Calculated properties

Formula & Space group & Theory & Remark & Energy of mixing from Y2SiS and Y2SnS in the I41/amd structure [meV/atom] \\
\hline
SnY4SiS2 & I-4m2 & DFT (LDA) & doubtful: it includes the strain energy of another functional's geometry & 17.63 \\